{"compound": "intermetallic Mg4In2Bi", "space_group": "Cmcm, No. 63", "method": "DFT-r2SCAN", "spectral width of the indefinite-permittivity range [eV]": 0.00, "interband ε2 averaged over 800–2500 nm": 48}
{"compound": "intermetallic PdIn2", "space_group": "Fddd, No. 70", "method": "DFT-r2SCAN", "spectral width of the indefinite-permittivity range [eV]": 0.00, "interband ε2 averaged over 800–2500 nm": 51}
{"compound": "intermetallic GdCd2", "space_group": "P6/mmm, No. 191", "method": "DFT-r2SCAN", "spectral width of the indefinite-permittivity range [eV]": 0.00, "interband ε2 averaged over 800–2500 nm": 28}
{"compound": "LaCr2C2 (lanthanum chromium carbide)", "space_group": "I4/mmm, No. 139", "method": "DFT-r2SCAN", "spectral width of the indefinite-permittivity range [eV]": 0.00, "interband ε2 averaged over 800–2500 nm": 35}
{"compound": "In2MgPdPt2Zr3", "space_group": "Amm2, No. 38", "method": "DFT-r2SCAN", "spectral width of the indefinite-permittivity range [eV]": 0.32, "interband ε2 averaged over 800–2500 nm": 28}
{"compound": "intermetallic ZrTa4Mo5", "space_group": "P4/mmm, No. 123", "method": "DFT-r2SCAN", "spectral width of the indefinite-permittivity range [eV]": 0.00, "interband ε2 averaged over 800–2500 nm": 35}
{"compound": "InSnSb (indium tin antimonide)", "space_group": "R3m, No. 160", "method": "r2SCAN+rVV10", "spectral width of the indefinite-permittivity range [eV]": 0.00, "interband ε2 averaged over 800–2500 nm": 66}
{"compound": "In3Se", "space_group": "R-3m", "method": "r2SCAN+rVV10", "spectral width of the indefinite-permittivity range [eV]": 0.00, "interband ε2 averaged over 800–2500 nm": 32}
{"compound": "intermetallic SrLa3Al8", "space_group": "R3m, No. 160", "method": "DFT-r2SCAN", "spectral width of the indefinite-permittivity range [eV]": 0.00, "interband ε2 averaged over 800–2500 nm": 51}
{"compound": "intermetallic Zr4RhPd", "space_group": "Cmmm, No. 65", "method": "DFT-r2SCAN", "spectral width of the indefinite-permittivity range [eV]": 0.00, "interband ε2 averaged over 800–2500 nm": 39}
{"compound": "CaMg2AgIn4", "space_group": "R-3m", "method": "DFT-r2SCAN", "spectral width of the indefinite-permittivity range [eV]": 0.00, "interband ε2 averaged over 800–2500 nm": 68}
{"compound": "LaPd4Sb2 (lanthanum palladium antimonide)", "space_group": "P4_2/mnm, No. 136", "method": "DFT-r2SCAN", "spectral width of the indefinite-permittivity range [eV]": 0.00, "interband ε2 averaged over 800–2500 nm": 32}
{"compound": "ScMgAu4", "space_group": "C2/m", "method": "DFT-r2SCAN", "spectral width of the indefinite-permittivity range [eV]": 0.00, "interband ε2 averaged over 800–2500 nm": 20}
{"compound": "Zr3Ni5", "space_group": "Cmcm", "method": "DFT-r2SCAN", "spectral width of the indefinite-permittivity range [eV]": 0.00, "interband ε2 averaged over 800–2500 nm": 54}
{"compound": "intermetallic Mg2Ag7Sn2", "space_group": "C2/m, No. 12", "method": "DFT-r2SCAN", "spectral width of the indefinite-permittivity range [eV]": 0.00, "interband ε2 averaged over 800–2500 nm": 39}
{"compound": "intermetallic Y4RuIr2", "space_group": "R-3m, No. 166", "method": "DFT-r2SCAN", "spectral width of the indefinite-permittivity range [eV]": 0.00, "interband ε2 averaged over 800–2500 nm": 39}